Calculated properties

Q: What does r2SCAN+rVV10 give for TiO<sub>2</sub>:In,Mo (α-PbO<sub>2</sub> type, 2 In_Ti + 1 Mo_Ti per 16 f.u.) (lowest arrangement found, stress-free) (remark: this method missed its lab check; the rutile cell can't hold a distortion that may lower it; these methods wrongly put other TiO2 phases below rutile; the α-PbO2-type cell's phonons weren't tested)?
A: The E<sub>rel</sub> (rutile reference) is -49.9 meV per formula unit.

Task: estimate the binary-encounter-Bethe (BEB) theory on G0W0 levels//ωB97X-D3(BJ) result for gaseous Co(CO)2(NO)(PMe3) (name: dicarbonyl(nitrosyl)(trimethylphosphine)cobalt) (remark: not checked against measurements; spin-contaminated).
Answer: total electron ionization cross section at 50 eV 23.7 Å², total electron ionization cross section at 70 eV 25.9 Å², total electron ionization cross section at 100 eV 26.1 Å², total electron ionization cross section at 200 eV 22.0 Å², total electron ionization cross section at 500 eV 13.7 Å² and total electron ionization cross section at 1000 eV 8.53 Å²

Task: estimate the r2SCAN+rVV10 result for an F atom (in C4F6; bonded to C; F-C 1.31 Å; one of 3 alike) of reacted hexafluorobutadiene (inserted into a surface Ge-Si bond) on Si<sub>0.5</sub>Ge<sub>0.5</sub>(100) surface with OH bound to the Si atom and H to the Ge atom of each dimer, on alternating sides of the row (coverage 0.82 per nm²) (remark: one random arrangement of the alloy; other products may be lower).
Answer: height h above the top non-H atom of the adsorbate-free slab 3.5 angstrom

Task: estimate the HSE06 result for interstitial Ag in alpha-As2Te3 (space group C2/m) (with the pure elements as reservoirs) (remark: a lower state may be missing; not checked against measurements).
Answer: formation energy with the Fermi level at midgap 0.39 eV, favoured charge state with the Fermi energy at the middle of the band gap 1 e and defect formation energy at the valence band maximum (q = +1) 0.02 eV

Q: What does harmonic transition-state theory on rev-vdW-DF2 give for cyclo[C(CH)CCCHCH]* → CHC(C)CHCHC* on the Al-terminated (10-11) slab of Ni<sub>2</sub>Al<sub>3</sub> (remark: this method missed its lab check on barriers; the saddle has no imaginary mode on a rigid slab; the barrier may be too low, as DFT didn't follow the whole path)?
A: The log10(k<sub>f</sub>/s⁻¹) at 200 °C is 0.0, the log10(k<sub>f</sub>/s⁻¹) at 300 °C is 2.2, the log10(k<sub>f</sub>/s⁻¹) at 400 °C is 3.9 and the log10 k<sub>r</sub> (s⁻¹) for the reverse reaction at 300 °C is 5.7.

Task: estimate the r2SCAN ΔSCF result for an O atom (neighbours Zn at 2.06 Å (which has 4 O), In at 2.14 Å (3 O), In at 2.18 Å (6 O), In at 2.22 Å (6 O); 2.82 Å from the defect) at an O vacancy holding one H (charge -1; as H on metal; the missing O was bonded to 3 In; nearest metals In at 1.8 Å, In at 2.1 Å, In at 2.7 Å, In at 3.5 Å and In at 3.6 Å) in non-crystalline In-Zn oxide of metal composition In:Zn = 2:1 (remark: not checked against measurements; a learned potential made the glass; it may ionize in a larger cell; metals trap two of the electrons, and in HSE06 such forms are almost never as stable as charge +1; without the cell's charged background, about 0.2 eV higher per unit of positive charge).
Answer: O 1s core-level shift (CLS) from the mean O binding energy in the pristine film -0.02 eV

Task: estimate the rev-vdW-DF2 result for the band of the Ta-O stretch of O bonded to Hf and Ta (one mode per cell) at the reacting site after the step O-H* + TaCl5 → O-TaCl4* + HCl on hydroxylated m-HfO<sub>2</sub>(-111) surface (OH coverage: 2.3 nm⁻² terminal, 2.3 nm⁻² bridging) (1.3 nm² cell) (remark: such values missed their lab check in r2SCAN+rVV10; the product may have lower forms).
Answer: harmonic frequency ω 781 cm⁻¹

Q: What does LDA give for GaN with 16.7% cation-site Cr doping in the layered-hexagonal (h-BN-type) phase, layers held planar (stress-free, one quasi-random Ga40Cr8N48 cell) (remark: not checked against measurements)?
A: The relative energy with respect to the wurtzite phase is 347.4 meV per formula unit.

Q: What does LDA give for (Y, V)-codoped t-HfO<sub>2</sub> (P42/nmc) with dopants on 9.38% and 9.38% of cation sites, respectively (stress-free, one quasi-random Hf26Y3V3O64 cell) (remark: the same calculation in r2SCAN+rVV10 missed its lab check)?
A: The energy referenced to the polar Pca21 structure is -20.4 meV per formula unit.

Q: What does HSE06-D3(BJ)//r2SCAN+rVV10 give for the etch step (*Si)2(*SiH)SnH + H2O2(g) → (*Si)2SnH(OH) + *SiH(OH) (H2O2 breaking the Sn-Si dimer bond; Sn in place of the reacting Si atom) on Si(100)-2×1 with the dangling bond of every dimer atom saturated by one H (1.18 nm² cell) (remark: its k-points omit Γ, so the gap may be too wide)?
A: The computed E<sub>gap</sub> (thin slab, incl. surface states, before reaction) is 2.08 eV, the highest occupied orbital energy of the initial slab on the absolute vacuum scale is -5.39 eV, the vacuum-aligned LUMO level of the starting slab is -3.31 eV, the computed band gap of the thin slab at the transition state, including surface states is 0.88 eV and the computed thin-slab band gap including surface states with the products adsorbed is 2.11 eV.

Task: estimate the HSE06 result for a Sn substitutional on Al in rhombohedral perovskite lanthanum aluminate (in its lowest form at each charge) (remark: rough, as the host's stress is far from linear; not checked against measurements).
Answer: shift of the defect formation energy on -1.5% hydrostatic volume change, q = -1, Fermi level pinned at the valence band maximum 451 meV and shift of the defect formation energy on +1.5% hydrostatic volume change, q = -1, Fermi level pinned at the valence band maximum -447 meV

Task: estimate the rev-vdW-DF2 result for the reaction AlH3(N(CH3)3)* → AlH2(N(CH3)3)* + H* on Ru(0001) precovered with 1.3 hfac per nm² (1.59 nm² cell, hfac: hexafluoroacetylacetonate) (remark: this method missed its lab check on clean surfaces' barriers; the clean surface's value is doubtful; the clean surface's cell may differ in width).
Answer: change in transition-state energy from the clean surface, with both energies relative to the gas -0.47 eV

Q: What does r2SCAN+rVV10//rev-vdW-DF2 give for adsorbed Co(CO)<sub>3</sub>(NO) on CoAl(110) (mixed Al/Co termination, H precoverage 4.4 nm⁻²) (0.91 nm² cell) (remark: the same calculation in rev-vdW-DF2 missed its lab check on clean surfaces; an adsorbed state may be short-lived; the slab's lower magnetic state isn't used)?
A: The adsorption energy relative to that on the clean surface (positive = destabilized) is -0.22 eV.

Q: What does r2SCAN+rVV10 give for a wurtzite-phase Al<sub>0.86</sub>B<sub>0.14</sub>N(0001) layer between two rhodium (111) contacts held at the same potential (8 cation planes thick, ordered alloy with zigzag chains of the rarer cation, fcc Rh strained to fit the film, abrupt single-domain model, at the interface that the polarization points away from) (remark: not checked against measurements)?
A: The areal density of N(film)–Rh(electrode) contacts is 12.6 per nm², the shortest distance from a film nitrogen atom to an electrode rhodium atom is 2.10 angstrom, the avg. contact length, film N to electrode Rh is 2.17 angstrom, the areal density of Al(film)–Rh(electrode) contacts is 17.9 per nm², the shortest distance from a film aluminum atom to an electrode rhodium atom is 2.68 angstrom and the avg. contact length, film Al to electrode Rh is 2.88 angstrom.

Task: estimate the r2SCAN+rVV10 result for the reaction Si-N + HBr → Si-Br + H-N of one molecule with one Si-N bond in amorphous SiBCN containing 8 atomic percent hydrogen (modeled as Si<sub>28</sub>B<sub>24</sub>N<sub>54</sub>C<sub>8</sub>H<sub>10</sub>) (at one 1.78 Å bond picked for a low transition state, with the attacked Si bonded to 3 N and 1 C, and the leaving N to 3 Si at angles of 107° and 119° to the bond, in the product) (remark: the glass is a bond-switching model; other bonds change too; the molecule splits at another bond first; the attacked bond doesn't fully break).
Answer: QTAIM charge of the attacked Si center 2.81 e, Bader charge of the leaving nitrogen -1.98 e, AIM charge on the bromine atom from the reactant molecule -0.68 e and net atomic charge of the transferred H from Bader analysis 0.44 e

Q: What does HSE06 give for an Al substitutional on Ge in alpha-quartz germanium dioxide (charge +1, spin 1, about C2 symmetry, nucleus: Ge with 4 O at 1.73 to 1.76 Å, 4.02 Å from the atom with the most spin, mean of 2 alike) (remark: the isotropic part lacks core polarization)?
A: The ⁷³Ge hyperfine principal value A<sub>1</sub> (ordered by increasing magnitude) is 0.63 MHz, the intermediate-magnitude principal value of the ⁷³Ge hyperfine tensor is 0.73 MHz and the germanium-73 hyperfine interaction along the principal axis of strongest coupling is 0.75 MHz.

Q: What does HSE06 on r2SCAN+rVV10 geometries give for tetragonal (P42/nmc) Hf0.5Zr0.5O2 with Al on 6.25% of the cation sites and Cl on 3.12% of the anion sites (stress-free, one quasi-random Hf15Zr15Al2O62Cl2 cell) (remark: not checked against measurements)?
A: The computed bandgap energy (counting any defect levels) is 5.74 eV.

Q: What does LAK on r2SCAN geometries give for a Zn atom (bonded to 4 O at 1.92 to 2.17 Å) in non-crystalline In-Zn oxide of metal composition In:Zn = 1:5 (defect-free, quenched sample 4) (remark: such values missed their lab check; a learned potential made the glass)?
A: The ⁶⁷Zn NMR quadrupolar coupling parameter C_Q is 33.3 MHz.

Q: What does a mean-field microkinetic model on optB88-vdW//rev-vdW-DF2 (worse than guessing on published processes) give for thermal ALD of MoSi2 on Si-terminated hexagonal MoSi2(10-11) from MoH2Cp2, then SiH4, then H2 (doses: 10 Pa for 2 s then 100 Pa for 10 s then 100 Pa for 10 s, with 5 s purges) (remark: this model missed its lab check; growth from the precursor alone may be false; the model has no sink for the precursor's carbon, so any that stays limits growth; no growth of MoSi2; that may be false, as this functional puts deposition too far uphill)?
A: The net Mo loading per cycle at T = 100 °C is 0.00 atoms/nm² and the net Si loading per cycle at T = 100 °C is 0.00 atoms/nm².

Q: What does HSE06-D3(BJ)//r2SCAN+rVV10 give for the etch step (*C)2(*CH)CH + H2O(g) → (*C)(*CH)CH(OH) + *CH (H2O breaking the C-C back bond) on diamond(100)-(2×1), with one H on each dimer atom (1.01 nm² cell) (remark: its k-points omit Γ, so the gap may be too wide)?
A: The computed E<sub>gap</sub> (thin slab, incl. surface states, before reaction) is 4.62 eV, the highest occupied orbital energy of the initial slab on the absolute vacuum scale is -5.11 eV, the vacuum-aligned LUMO level of the starting slab is -0.49 eV, the computed band gap of the thin slab at the transition state, including surface states is 3.23 eV and the computed thin-slab band gap including surface states with the products adsorbed is 4.30 eV.

Q: What does transition-state theory on r2SCAN+rVV10 give for the reaction O-SiH3* + glycol → O-SiH2(OCH2CH2OH)* + H2 (co-reactant's ligand exchange; following O-H* + SiH3(NiPr2) → O-SiH3* + HNiPr2; the grafted Si is bonded to one O of the surface) on α-cristobalite SiO2(101) with 4.9 single silanols per nm² (1.63 nm² cell) (remark: this method missed its lab check on barriers; a higher saddle may lie on the way)?
A: The log10 of the reaction rate per free site (s⁻¹) from the gas phase at 1 Torr and 200 °C is -4.5, the log10 of the reaction rate per free site (s⁻¹) from the gas phase at 1 Torr and 300 °C is -4.0, the log10 of the reaction rate per free site (s⁻¹) from the gas phase at 1 Torr and 400 °C is -3.6, the decadic logarithm of the unimolecular rate constant (s⁻¹) for reaction of the adsorbed complex at 100 °C is -5.3, the decadic logarithm of the unimolecular rate constant (s⁻¹) for reaction of the adsorbed complex at 200 °C is -1.7 and the decadic logarithm of the unimolecular rate constant (s⁻¹) for reaction of the adsorbed complex at 300 °C is 0.7.

Task: estimate the r2SCAN+rVV10 result for the band of the rock of NH2 bonded to Si (6 modes per cell) at the reacting site before the step N-H* + HfBr4 → N-HfBr3* + HBr on (0001) face of beta-Si<sub>3</sub>N<sub>4</sub> carrying 6.0 NH<sub>2</sub> sites and 6.0 NH sites per nm² (1.5 nm² cell) (remark: such values missed their lab check in r2SCAN+rVV10).
Answer: mean harmonic wavenumber weighted by IR intensity 880 cm⁻¹ and harmonic frequency with H replaced by D 708 cm⁻¹

Task: estimate the RPBE//rev-vdW-DF2 result for the reaction Ni(CH3C(O)CHC(CH2)O)* → Ni* + CH3C(O)CHC(CH2)O* on Ni/Si-terminated NiSi(010) (axes b < a < c).
Answer: reaction barrier measured from the adsorbed reactant 0.08 eV

Q: What does HSE06 give for an O-vacancy–H complex near the interface of Hf<sub>0.5</sub>Zr<sub>0.5</sub>O<sub>2</sub> on SiO<sub>2</sub> on Si(001) (0.1 Å into the amorphous Hf0.5Zr0.5O2 from interface 2, the first interface of SiO2 with Hf0.5Zr0.5O2) (remark: one site in one model; the passivant doesn't stay bonded at the defect; includes a wider rearrangement of the stack; its depth differs with its charge; this method missed its lab check)?
A: The (+3/+1) charge transition level above the Si VBM is 0.76 eV.